Calculated properties

Calculations on a surface Ta atom (bonded to 5 N, and to Cl of the adsorbate; 0.6 Å below the adsorbate-free surface's top heavy atom) beside reacted Cl2 (split into 2 × Cl (on Ta)) on structurally distorted (100)-oriented cubic TaN with a bare surface (θ = 0.65 nm⁻²) with PBEsol ΔSCF on r2SCAN+rVV10 geometries (remark: its lab check passed, but had no case like this; the thin slab distorts; the surface is metastable, as it has a lower form; the slab is probably too thin, so it may be 0.4 eV off; other products may be lower) yield a core-level Ta 4f7/2 binding-energy shift (relative to the substrate's own line) of -0.26 eV.